Simulation summary

1. Sc<sub>12</sub>Ni<sub>3</sub>N<sub>12</sub>H<sub>2</sub> in Immm, gap: HSE06: Meep, on r2SCAN reticle-induced offset in best focus between two pitches 6.7 nm, dense L/S contrast of the mask 99.3 %